formula; space group; system; method; remark; result
cubic Au1 Mg3 N1; No. 221; -; TASK; -; DOS near E_F (about ±0.4 eV) 0.277 states/eV per atom
TiMo5PtAl; Pmm2; neutral Pt vacancy, 32-atom cell, from the pure elements; OFR2; doubtful: it includes the strain energy of another functional's geometry; formation energy E_f 4.2 eV
tetragonal Pd1 Ru1 Si2 Y1; No. 119; gallium incorporated on the silicon sublattice (Ga_Si), on 1 of 10 sublattice sites; hybrid DFT (HSE06); -; DOS near E_F (about ±0.4 eV) 0.301 states/eV per atom
tetragonal Hf2 S1 Si2 Te1; No. 99; -; LAK; doubtful: it includes the strain energy of another functional's geometry; ΔE_mix vs. P4/nmm HfSiS and P4/nmm HfSiTe 32.32 meV/atom
monoclinic CuC4N2H4Cl2; No. 12; two-dimensional crystal, 1 monolayer; BEEF-vdW; -; electron affinity 5.2 eV
tetragonal As2 Ge2 Hf1 Zr1; No. 99; neutral missing hafnium atom (v_Hf), 24-atom simulation cell; DFT (r2SCAN); -; DOS near E_F (about ±0.4 eV) 0.450 states/eV per atom
CuZn3Ga; Cmcm; (010) surface, 11.5 Å film; vdW-DF-C09; -; workfunction 3.9 eV
Sr3RuFe2O9; P-3m1; -; SOGGA; -; "DOS near E_F (about ±0.4 eV) 0.417 states/eV per atom; degree of spin polarisation around E_F 22.30 %; maximum atom-resolved spin moment 3.007 μ_B"
HP-clinoenstatite MgSiO3; -; chromium incorporated on the silicon sublattice (Cr_Si), on 1 of 8 sublattice sites; DFT (r2SCAN); -; ΔE_sub 3.3 eV
cubic Ag1 Cu1 In1 Sc1; No. 216; -; DFT (PBEsol); -; "C44 66.52 GPa; ν_VRH 0.345"
orthorhombic Al4 As1 In1 P4; No. 44; -; PET-OMat-S (machine-learned potential); -; "Hill-averaged shear modulus G_H 41.59 GPa; E_VRH 105.0 GPa; Γ-point frequency of the computational cell's topmost phonon branch 427.7 1/cm; ν_VRH 0.263; Vickers hardness (empirical model) 6.279 GPa; speed of sound (longitudinal, polycrystalline) 6.423 km/s"
monoclinic Bi2 Br2 Mg1 Mn1 S4; No. 12; (110) slab, 11.1 Å thick; hybrid DFT (HSE06); not the ground state; electron affinity 3.8 eV
cubic H2 Ta1; No. 225; (111) slab, 15.6 Å thick; hybrid DFT (HSE06); -; theoretical band gap 0.0 eV
monoclinic Ge2 Lu2 O7; No. 12; neutral missing lutetium atom (v_Lu), 33-atom host supercell, chemical potentials taken from the elemental phases; DFT (LDA); doubtful: it includes the strain energy of another functional's geometry; formation energy E_f 15.3 eV
rhombohedral Au3 Ge1 Sc4; No. 166; (10-10) slab, 6.8 Å thick; hybrid DFT (HSE06); -; DOS near E_F (about ±0.2 eV) 0.486 states/eV per atom
orthorhombic Ir1 Mg1 P1; No. 62; (100) slab, 9.5 Å thick; PET-OMat-S (machine-learned potential); -; surface energy 1.2 J m⁻²